{"formula": "tetragonal rutile SnO2", "case": "Na substitutional on Sn, 25% Na substitution", "xc": "r2SCAN+D3(BJ)", "net spin magnetisation per cell [μ_B]": 3, "maximum site-projected spin moment [μ_B]": 0.781}
{"formula": "(11-20) ScSe surface", "sg": "No. 187", "case": "16.3 Å slab", "xc": "rev-vdW-DF2", "theoretical band-gap energy [eV]": 0.00}
{"formula": "AgInP2Se6", "sg": "P-31c", "xc": "GW (G₀W₀@r2SCAN)", "theoretical lowest direct band-gap energy E_dir [eV]": 1.751}
{"formula": "CdHg3ZnTe5", "sg": "No. 5", "case": "Al substitutional on Hg (site 2 of 3), sublattice concentration 1/9", "xc": "PBEsol", "theoretical electronic gap between occupied and empty levels [eV]": 0.000}
{"formula": "Sc2Se3", "sg": "R-3m", "case": "sheet, 1 layer", "xc": "r2SCAN+rVV10", "electron affinity χ [eV]": 4.87}
{"formula": "SnSeTe", "sg": "Pnma", "xc": "HSE06", "theoretical band-gap energy [eV]": 0.00}
{"formula": "NiRu8", "sg": "No. 139", "xc": "PET-OMat-S (machine-learned potential)", "bulk modulus B0 [GPa]": 277}
{"formula": "(100) PuRu2Si2 surface", "sg": "No. 139", "case": "4.1 Å slab", "xc": "r2SCAN", "theoretical band-gap energy [eV]": 0.00}
{"formula": "Hf2GeN", "sg": "P63/mmc", "case": "O substituting for N, 1 in 8", "xc": "HSE06", "substitution energy [eV]": -0.40}
{"formula": "RuCuAl4", "case": "(100) film, about 12 Å thick, with In for the outermost Al", "xc": "HSE06", "remark": "doubtful", "electronic density of states near the Fermi level (within about 0.2 eV) [states/eV per atom]": 0.352}
{"formula": "YBi3O4Se2", "sg": "No. 38", "xc": "HSE03+SOC", "hole effective mass mh* harmonically averaged over directions [m0]": 0.470, "excess enthalpy over a mechanical mixture of I4/mmm Bi2O2Se and I4/mmm Y2O2Se [meV/atom]": 1.225}
{"formula": "AlB2-type MoB2", "case": "N substitutional on B, 12.5% N substitution", "xc": "PBEsol", "electronic density of states near the Fermi level (within about 0.4 eV) [states/eV per atom]": 0.342}
{"formula": "Pb8Mg2Te5SSe4", "sg": "No. 38", "xc": "SCAN+rVV10", "theoretical band-gap energy [eV]": 0.47}
{"formula": "Au7Ag5", "sg": "No. 12", "case": "Pt substitutional on Ag (next to 5 Ag and 7 Au), sublattice concentration 1/15", "xc": "MACE-MPA-0 (machine-learned potential)", "substitution energy [eV]": 0.17}
{"formula": "(010) RbCl2F surface", "sg": "No. 8", "case": "4.6 Å slab", "xc": "PBEsol", "surface energy per unit area [J/m^2]": 0.09}
{"formula": "CuGe2As3", "sg": "No. 8", "xc": "HSE06", "electronic density of states near the Fermi level (within about 0.4 eV) [states/eV per atom]": 0.056}
{"formula": "Sc2TeSe", "sg": "P-6m2", "xc": "r2SCAN", "V/N [Å³/atom]": 23.1}
{"formula": "TaW2Mo", "sg": "P4mm", "case": "(110) surface, 4.5 Å film", "xc": "HSE12s", "theoretical band-gap energy [eV]": 0.00}
{"formula": "Ta6AlGe", "sg": "No. 200", "case": "Sb substitutional on Ge, sublattice concentration 1/4", "xc": "PBEsol", "electronic density of states near the Fermi level (within about 0.4 eV) [states/eV per atom]": 1.027}
{"formula": "Ni", "sg": "Fm-3m", "case": "(111) surface, 6.0 Å film", "xc": "PBEsol", "average distance from each atom to its closest neighbor [Å]": 2.425, "film thickness (nucleus to nucleus) [Å]": 3.941, "shortest interatomic distance [Å]": 2.425}
{"formula": "δ-WN", "sg": "P-6m2", "case": "La substituting for W, 25% La", "xc": "HSE06", "electronic density of states near the Fermi level (within about 0.4 eV) [states/eV per atom]": 0.239}
{"formula": "Co2Ag", "sg": "No. 164", "xc": "MACE-MPA-0 (machine-learned potential)", "elastic constant C44 [GPa]": 38.68, "Poisson's ratio (Voigt–Reuss–Hill average)": 0.336, "polycrystalline longitudinal sound velocity [km/s]": 4.940, "transverse elastic wave velocity in the polycrystal [km/s]": 2.455, "Debye characteristic temperature from elastic data [K]": 345.4}
{"formula": "Hf2Nb2Ti3C7", "sg": "No. 166", "xc": "optB88-vdW", "electronic density of states near the Fermi level (within about 0.4 eV) [states/eV per atom]": 0.226}
{"formula": "Mn2Co4AlSn", "sg": "C2/m", "xc": "HSE06", "electronic density of states near the Fermi level (within about 0.4 eV) [states/eV per atom]": 0.441, "electron spin polarization in an energy window around EF [%]": -46.00, "maximum site-projected spin moment [μ_B]": 3.986}